DFT results

| formula | space group | method | d_min(Zr–any atom) [Å] |
|---|---|---|---|
| ZrO2 | C2/m | DFT-PBEsol | 1.925 |